Calculated properties

tetragonal titanium niobium antimonide (TiNbSb) (space group P4/nmm, no. 129), (100) surface plane, 8.8 Å film | GGA-PBEsol | E_surf 1.89 J m⁻²